## KTiPSe₅ (C2/m), electron carriers
r2SCAN+SOC results
remark: The undoped crystal's own electrons and holes change the coefficient by 10 μV/K or more up to 10¹⁹ per cm³ at 900 K, and the second set's often at heavier doping and lower temperature too. Those values hang on the gap, and on giving electrons and holes the same relaxation time. r2SCAN usually makes a gap too narrow. HSE06 gives these bands a gap of 1.63 eV
S (600 K, doping 1e+18 cm⁻³): -676 μV/K
S (600 K, doping 1e+19 cm⁻³): -478 μV/K
S (600 K, doping 1e+20 cm⁻³): -279 μV/K
S (600 K, doping 1e+21 cm⁻³): -74 μV/K

## grossite (monocalcium dialuminate), electron carriers
r2SCAN+SOC results
S (600 K, doping 1e+18 cm⁻³): -477 μV/K
S (600 K, doping 1e+19 cm⁻³): -282 μV/K
S (600 K, doping 1e+20 cm⁻³): -112 μV/K

## Cu₃PSe₃S (Cm), hole transport
HSE06+SOC results
S (600 K, doping 1e+18 cm⁻³): 602 μV/K
S (600 K, doping 1e+19 cm⁻³): 406 μV/K
S (600 K, doping 1e+20 cm⁻³): 233 μV/K
S (600 K, doping 1e+21 cm⁻³): 119 μV/K

## barium trimolybdate (P2₁/c), electron carriers
r2SCAN+SOC results
S (600 K, doping 1e+18 cm⁻³): -703 μV/K
S (600 K, doping 1e+19 cm⁻³): -505 μV/K
S (600 K, doping 1e+20 cm⁻³): -307 μV/K
S (600 K, doping 1e+21 cm⁻³): -108 μV/K

## GeSi₂As₃ (C2/m), electron carriers
r2SCAN+SOC results
remark: The undoped crystal's own electrons and holes change the coefficient by 10 μV/K or more up to 10¹⁸ per cm³ at 900 K, and the second set's often at heavier doping and lower temperature too. Those values hang on the gap, and on giving electrons and holes the same relaxation time. r2SCAN usually makes a gap too narrow. HSE06 gives these bands a gap of 1.24 eV
S (600 K, doping 1e+18 cm⁻³): -580 μV/K
S (600 K, doping 1e+19 cm⁻³): -383 μV/K
S (600 K, doping 1e+20 cm⁻³): -195 μV/K
S (600 K, doping 1e+21 cm⁻³): -65 μV/K

## SrMg5Sb4 (P-3m1), electrons
HSE06+SOC results
S (600 K, doping 1e+18 cm⁻³): -583 μV/K
S (600 K, doping 1e+19 cm⁻³): -388 μV/K
S (600 K, doping 1e+20 cm⁻³): -194 μV/K
S (600 K, doping 1e+21 cm⁻³): -37 μV/K

## orthorhombic BaSi2 (Pnma), electrons
r2SCAN+SOC results
remark: The undoped crystal's own electrons and holes change the coefficient by 10 μV/K or more up to 10¹⁸ per cm³ at 900 K, and the second set's often at heavier doping and lower temperature too. Those values hang on the gap, and on giving electrons and holes the same relaxation time. r2SCAN usually makes a gap too narrow. HSE06 gives these bands a gap of 1.28 eV
S (600 K, doping 1e+18 cm⁻³): -678 μV/K
S (600 K, doping 1e+19 cm⁻³): -481 μV/K
S (600 K, doping 1e+20 cm⁻³): -292 μV/K
S (600 K, doping 1e+21 cm⁻³): -131 μV/K

## Na₂PtO₃ (Fddd), hole transport
r2SCAN+SOC results
S (600 K, doping 1e+18 cm⁻³): 788 μV/K
S (600 K, doping 1e+19 cm⁻³): 590 μV/K
S (600 K, doping 1e+20 cm⁻³): 392 μV/K
S (600 K, doping 1e+21 cm⁻³): 197 μV/K

## LaCuS₂ (P2₁/c), electron carriers
HSE06+SOC results
S (600 K, doping 1e+18 cm⁻³): -554 μV/K
S (600 K, doping 1e+19 cm⁻³): -359 μV/K
S (600 K, doping 1e+20 cm⁻³): -190 μV/K
S (600 K, doping 1e+21 cm⁻³): -89 μV/K

## langasite-type Ba₃Ga₂Ge₄O₁₄, electron carriers
r2SCAN+SOC results
S (600 K, doping 1e+18 cm⁻³): -458 μV/K
S (600 K, doping 1e+19 cm⁻³): -264 μV/K
S (600 K, doping 1e+20 cm⁻³): -101 μV/K

## MgSeO4 (Pnma), electrons
HSE06+SOC results
S (600 K, doping 1e+18 cm⁻³): -501 μV/K
S (600 K, doping 1e+19 cm⁻³): -305 μV/K
S (600 K, doping 1e+20 cm⁻³): -129 μV/K

## Ba₂SrS₃ (Immm), hole transport
r2SCAN+SOC results
S (600 K, doping 1e+18 cm⁻³): 743 μV/K
S (600 K, doping 1e+19 cm⁻³): 545 μV/K
S (600 K, doping 1e+20 cm⁻³): 352 μV/K
S (600 K, doping 1e+21 cm⁻³): 184 μV/K